We ran r2SCAN+D3(BJ) on AgAl₂C₂Cl₈CuO₂ (P1) (+1.5% uniaxial strain along [010]) and found that its volume per atom is 23.8 A^3/atom.
When AgHfPd (P4/nmm) is calculated with r2SCAN (remark: doubtful: the average over energy may be far from the value at the Fermi level itself, and can even change the other way), the N(E) within ~0.2 eV of E_F is 0.554 states/eV per atom.
We ran HSE06 on Ga₂YZn₂ (I4/mmm) (remark: without LO-TO splitting) and found that its maximum zone-center phonon frequency (no LO-TO splitting) is 259 cm^-1.
We ran PBEsol on As₂KTa (I4̄2d) (remark: without LO-TO splitting) and found that its maximum zone-center phonon frequency (no LO-TO splitting) is 296 cm^-1.